DFT results

## carbon (C) (Fd$\bar{3}$m, No. 227), S$_{\mathrm{C}}$–Mg$_{\mathrm{C}}$ center, charge -1, spin 1/2, about Cs symmetry, nucleus: C with 4 C at 1.47 to 1.57 Å, 2.89 Å from the atom with the most spin, mean of 2 alike
r2SCAN on HSE06 geometries results
remark: this charge is never the stable one; probably depends on the cell's size; in a test radical the isotropic part was over 25% off the all-electron value
isotropic ¹³C hyperfine coupling a: 31.0 MHz
axial ¹³C hyperfine coupling b (A∥ = a + 2b): 0.51 MHz

## antiparallel bilayer of GaSe-type AlSe on GaSe midway between AbbA BaaB and AbbA CbbC stacking, sites lettered from the bottom, anions in capitals, strained to a common lattice
HSE06-D3(BJ) on r2SCAN+rVV10 geometries results
remark: not checked against measurements; sensitive to the layer spacing, which this method didn't relax
energy relative to AbbA BaaB stacking: 18.58 meV per unit cell

## gas-phase ion-pair formation e⁻ + Mo(NMe2)2 → Mo(NMe2)⁻ + NMe2⁺ (rearranged) + e⁻
ωB97M-V//ωB97X-D3(BJ) results
remark: not checked against measurements
thermochemical threshold energy at 0 K: 8.21 eV

## NiSi2 (Fm-3m), Y on Ni's site
optB86b-vdW on r2SCAN geometries results
remark: not checked against measurements
solution energy (against bulk Y and bulk Ni): 4.14 eV

## gas-phase ligand-exchange reaction SnCl$_{2}$ + BBr$_{3}$ → SnBrCl + BBr$_{2}$Cl
ωB97X-D3(BJ) results
transition-state entropy at 298 K and 1 bar (relative to the separated reactants, singlet path, step 1 of 2): -166.3 J/(mol K)
zero-point contribution to the transition-state enthalpy (relative to the separated reactants, singlet path, step 1 of 2): 0.6 kJ/mol

## ordered GeSe$_{0.75}$S$_{0.25}$ (P$\bar{1}$, No. 2), H$_{\mathrm{i}}$ defect, an ordered alloy, in the growth that favours it most, with chemical potentials relative to the elements of -0.71 eV for H
r2SCAN+rVV10 with HSE06 band edges results
remark: a lower state may be missing; not checked against measurements
formation energy with Fermi level at valence band top (charge +1): 0.63 eV
formation energy with Fermi level at valence band top (charge -1): 2.37 eV
formation energy with Fermi level in mid gap: 1.36 eV

## 2H-MoSe2 (P63/mmc), K on Mo's site
DD-RSH-CAM results
transition level above valence band (0/-1): 0.33 eV
transition level below conduction band (0/-1): 1.05 eV
transition level above valence band (-1/-2): 0.75 eV
transition level below conduction band (-1/-2): 0.63 eV

## the gas-phase oxidative addition Mo(EtCp)2 + SiH4 → MoH(EtCp)2(SiH3)
r2SCAN-D4//ωB97X-D3(BJ) results
remark: the same calculation in ωB97M-V missed its lab check on activation energies; part of the path wasn't followed, so the barrier may be higher
transition-state enthalpy at 298 K (relative to the separated reactants, triplet path): 30.2 kJ/mol

## hydroxyl-covered (0001) face of alpha-Al$_{2}$O$_{3}$ bearing 15.3 bridged OH groups per square nanometre, N atom (in a molecule with no bond to the surface; bonded to 2 C and Si; accepting an H bond from O; one of 3 alike) of intact adsorbed SiH(NMe2)3, coverage 0.73 per nm²
HSE06 ΔSCF on r2SCAN+rVV10 geometries results
remark: its lab check passed, but had no case like this
core-level N 1s binding energy (from the vacuum level of the adsorbate-free surface, calibrated to one measured line): 402.80 eV

## aluminum nitride (AlN), Y$_{\mathrm{Al}}$–Li$_{\mathrm{Al}}$ center, charge -2, atom: Y with 5 N at 2.08 to 2.74 Å, part of the defect
r2SCAN results
Bader charge of Y (ground state): 1.94 e

## N_O near the SiO$_{2}$/Al$_{0.25}$Ga$_{0.75}$N heterointerface on the polar faces, 2.1 Å into the amorphous SiO2 from interface 2, the N face, (000-1), of Al0.25Ga0.75N against SiO2, at a site bonded to 1 Ga + 1 Si, Fermi level at the VBM of Al0.25Ga0.75N, against N2 molecules and O2 molecules
HISS results
remark: one site in one model; not checked against measurements
formation energy (charge +2): 2.19 eV
formation energy (charge +1): 3.37 eV
formation energy (charge 0): 5.20 eV
formation energy (charge -1): 7.72 eV

## zinc telluride (ZnTe), Sb$_{\mathrm{Zn}}$ defect, net spin 1 μB at charge +2 and 0 μB at charge +1
HISS results
remark: such values missed their lab check
vertical emission energy if radiative (electron capture at charge +2): 2.13 eV
vertical photoionization energy (electron release from charge +1): 2.55 eV
vertical emission energy if radiative (hole capture at charge +1): 0.09 eV
vertical photoionization energy (hole release from charge +2): 0.50 eV

## tungsten(VI) oxide (WO$_{3}$) (P2$_{1}$/c, No. 14), Ag$_{\mathrm{i}}$ defect
DD-RSH-CAM results
remark: a lower state may be missing; less sure for a partly filled d or f shell; this method missed its lab check
transition level above valence band (+3/+2): 0.70 eV
transition level below conduction band (+3/+2): 3.16 eV
transition level above valence band (+2/+1): 1.08 eV
transition level below conduction band (+2/+1): 2.78 eV

## yttrium aluminum garnet (Y$_{3}$Al$_{5}$O$_{12}$), Pd$_{\mathrm{Al}}$ defect, on the 16a site with 6 O neighbours at a mean 1.92 Å
r2SCAN with HSE06 band edges results
remark: such peaks were too low in GaN
emission peak if radiative (electron capture at charge +1): 1.95 eV

## SiH$_{3}$Cl adsorbate on the Si termination of CoSi$_{2}$(111) with an existing PF$_{3}$ adlayer (1.8 PF$_{3}$ nm⁻²), 1.12 nm² cell
optB88-vdW//rev-vdW-DF2 results
remark: the same calculation in rev-vdW-DF2 missed its lab check on clean surfaces
adsorption energy (negative if bound): -0.44 eV
change in adsorption energy from the clean surface (positive if weaker): -0.08 eV

## c-boron nitride, Ni$_{\mathrm{B}}$ defect, net spin 3 μB at charge 0 and 2 μB at charge -1
HISS results
remark: such values missed their lab check
vertical emission energy if radiative (electron capture at charge 0): 3.25 eV
vertical photoionization energy (electron release from charge -1): 4.24 eV
vertical emission energy if radiative (hole capture at charge -1): 2.41 eV
vertical photoionization energy (hole release from charge 0): 3.40 eV

## reaction CuH* → Cu* + H* on Al/Cu-terminated η2-CuAl(001) (axes b < c < a)
r2SCAN+rVV10//rev-vdW-DF2 results
remark: the same calculation in rev-vdW-DF2 missed its lab check
activation barrier from the adsorbed reactant: 1.18 eV

## near-interfacial V_O defect with one H atom added, a-HfO$_{2}$ on a-SiO$_{2}$, model #2, 0.3 Å into the amorphous HfO2 from interface 1
HSE06 results
remark: one site in one model; a metastable level; this method missed its lab check
transition level above valence band of amorphous HfO2 (0/-1): 3.83 eV

## titanium disilicide (TiSi$_{2}$) (Cmcm, No. 63), Nb$_{\mathrm{i}}$ migration, axes a < c < b
r2SCAN results
magnetic moment of Nb (at the transition state): 0 μB
relaxation volume (at the transition state): 28.4 Å³
shortest Nb-Si distance (at the transition state): 2.46 Å
shortest Nb-Ti distance (at the transition state): 2.61 Å

## monoclinic hafnia, Zr$_{\mathrm{Hf}}$–Ti$_{\mathrm{Hf}}$ center, charge +1, spin 1/2, about C1 symmetry, nucleus: Zr with 7 O at 2.03 to 2.24 Å, part of the defect, 2.24 Å from the atom with the most spin
HSE06 results
remark: hardly checked against measurements for such a metal; the isotropic part lacks core polarization
axial ⁹¹Zr hyperfine coupling b (A∥ = a + 2b): 0.48 MHz

## cluster of 6 Zn atoms on the bare InP(110) surface, lowest form found, unreacted with the surface
r2SCAN+rVV10 results
remark: this method missed its lab check; the flat form isn't level
energy per atom relative to the bulk metal: 0.50 eV
binding energy per atom against free atoms (positive if bound): 1.18 eV
energy to split into adsorbed clusters of 4 and 2 atoms: 0.61 eV
energy to split into adsorbed clusters of 3 and 3 atoms: 0.06 eV

## 5-atom In cluster on the Pt(111) surface, lowest form found, unreacted with the surface
PBEsol results
remark: the same calculation in r2SCAN+rVV10 missed its lab check; a larger cell may hold a lower, longer shape
binding energy per atom against isolated adatoms (positive if bound): -0.12 eV
energy to detach one atom as an isolated adatom: -0.18 eV
binding energy per atom against free atoms (positive if bound): 3.93 eV
energy to split into adsorbed clusters of 3 and 2 atoms: -0.25 eV

## amorphous In-Zn oxide (In:Zn = 5:1), O atom (bonded to 3 In and 1 Zn; 2.64 Å from the defect) at an O vacancy holding one H (charge +1; as H on metal; the missing O was bonded to 3 In and 1 Zn; nearest metals In at 1.8 Å, In at 2.0 Å, Zn at 2.2 Å, In at 2.4 Å and In at 3.4 Å)
HSE06 on r2SCAN geometries results
remark: such values missed their lab check; a learned potential made the glass; includes a lasting rearrangement of the glass
quadrupole coupling C_Q of ¹⁷O: 1.82 MHz

## Ag(100) surface carrying 6.0 adsorbed oxygen atoms per nm², with no termination before adsorption, 1.33 nm² cell
r2SCAN+rVV10 results
mean Bader charge (added O bonded to 5 Ag): -1.01 e
mean O-Ag bond length (added O bonded to 5 Ag): 2.192 Å